Calculated properties

At the optB88-vdW level, the (11-20) surface of ilmenite-type ZnSiO3 in R-3 (7.1 Å film) (remark: doubtful: it includes the strain energy of another functional's geometry) shows a surface energy σ of 1.58 J m-2.
According to PBEsol, the MgCu3Ga2 (10-10) surface in P63/mmc (10.8-Å-thick slab) has a surface energy σ of 1.38 J m-2.